Calculated properties

Task: estimate the LDA result for trigonal SrSn$_{2}$Ge$_{2}$ (P$\bar{3}$m1).
Answer: formation energy per atom -0.3 eV/atom

Task: estimate the vdW-DF-C09 result for tetragonal SrCu$_{2}$ (I4$_{1}$/amd).
Answer: formation energy per atom 0.0 eV/atom

Task: estimate the PBEsol result for tetragonal PbCdSn$_{2}$Sb$_{4}$ (I$\bar{4}$).
Answer: formation energy per atom 0.1 eV/atom

Q: What does PBEsol give for orthorhombic Ga$_{2}$S$_{2}$Se (Imm2)?
A: The formation energy per atom is -0.6 eV/atom.

Q: What does LDA+SOC give for tetragonal IrPt$_{3}$ (I4/mmm) (remark: doubtful: it includes the strain energy of another functional's geometry)?
A: The formation energy per atom is 0.1 eV/atom.

Q: What does PBEsol give for rhombohedral GaAl$_{3}$BAs$_{5}$ (R3m)?
A: The formation energy per atom is -0.2 eV/atom.

Q: What does r2SCAN give for trigonal BaIrPdO$_{6}$ (P312)?
A: The formation energy per atom is -1.3 eV/atom.

Task: estimate the PET-MAD-S 1.6 (machine-learned potential) result for In3GaNSb3 (R3m).
Answer: formation energy per atom 0.1 eV/atom

Q: What does SCAN give for trigonal SnGe$_{5}$Si$_{2}$ (P3m1) (remark: doubtful: it includes the strain energy of another functional's geometry)?
A: The formation energy per atom is 0.1 eV/atom.

Task: estimate the r2SCAN result for tetragonal Hg$_{5}$Zn$_{2}$Se$_{7}$ (I$\bar{4}$m2).
Answer: formation energy per atom -0.4 eV/atom

Q: What does r2SCAN give for cubic ZnCd$_{3}$O$_{4}$ (Pm$\bar{3}$m)?
A: The formation energy per atom is -1.2 eV/atom.

Q: What does SevenNet-l3i5 (machine-learned potential) give for orthorhombic HgPb$_{2}$Sn$_{2}$Te$_{5}$ (Imm2)?
A: The formation energy per atom is -0.3 eV/atom.

Q: What does PET-OMat-S (machine-learned potential) give for antiperovskite Sc3InN (Pm-3m)?
A: The formation energy per atom is -1.2 eV/atom.

Task: estimate the PBEsol result for tetragonal Fr2AsIBr4 (I4mm, No. 107).
Answer: formation energy per atom -1.2 eV/atom

Task: estimate the r2SCAN+rVV10 result for monoclinic GeBiTe$_{2}$Se (C2) (remark: doubtful: it includes the strain energy of another functional's geometry).
Answer: formation energy per atom -0.2 eV/atom

Q: What does PBEsol give for ZrNiSn (P63mc)?
A: The formation energy per atom is -0.7 eV/atom.

Task: estimate the WC result for cubic RuPtAgAl (F$\bar{4}$3m).
Answer: formation energy per atom -0.1 eV/atom

Task: estimate the AM05 result for rhombohedral CdIn$_{2}$SiO$_{6}$ (R$\bar{3}$).
Answer: formation energy per atom -1.7 eV/atom

Q: What does OFR2 give for orthorhombic Ba$_{2}$MgInZn$_{2}$Ga$_{4}$ (C222)?
A: The formation energy per atom is -0.4 eV/atom.

Q: What does PBEsol give for monoclinic AlInP$_{2}$ (Cm)?
A: The formation energy per atom is -0.4 eV/atom.

Q: What does OFR2 give for tetragonal BaSr$_{2}$MgO (P4/mmm)?
A: The formation energy per atom is -1.1 eV/atom.

Q: What does HSE06 give for rhombohedral Cd$_{7}$S$_{5}$SeTe (R3m) (remark: doubtful: it includes the strain energy of another functional's geometry)?
A: The formation energy per atom is -0.6 eV/atom.

Q: What does LDA give for LaAg2Al2 (I4/mmm)?
A: The formation energy per atom is -0.4 eV/atom.

Task: estimate the PET-OMat-S (machine-learned potential) result for monoclinic Au$_{2}$Ag$_{5}$ (C2/m).
Answer: formation energy per atom -0.1 eV/atom

Q: What does PBEsol give for trigonal YbCd$_{2}$Sb$_{2}$ (P$\bar{3}$m1)?
A: The formation energy per atom is -0.4 eV/atom.

Task: estimate the optB88-vdW result for tetragonal LaRhP (I4$_{1}$md).
Answer: formation energy per atom -1.3 eV/atom

Task: estimate the HSE06 result for ilmenite-type MnGeO3 (R-3).
Answer: formation energy per atom -1.8 eV/atom

Task: estimate the MACE-MPA-0 (machine-learned potential) result for trigonal GeSiCSn (P3m1).
Answer: formation energy per atom 0.4 eV/atom

Q: What does HSE06 give for rhombohedral Sr2AuN (R3m, No. 160)?
A: The formation energy per atom is -0.6 eV/atom.

Q: What does r2SCAN+rVV10 give for monoclinic CuAgIn (Cc)?
A: The formation energy per atom is 0.0 eV/atom.

Q: What does LDA give for monoclinic InAl$_{2}$GaAsP$_{3}$ (Pm) (remark: doubtful: it includes the strain energy of another functional's geometry)?
A: The formation energy per atom is -0.4 eV/atom.

Q: What does AM05 give for NbPdGe (P-62m)?
A: The formation energy per atom is -0.5 eV/atom.